Simulation summary

## CaZnSbF in P4/nmm
DFT (r2SCAN) results
rms displacement along one axis at 298 K (Ca): 0.120 Å
rms displacement along one axis at 298 K (Zn): 0.133 Å
rms displacement along one axis at 298 K (Sb): 0.116 Å
rms displacement along one axis at 298 K (F): 0.116 Å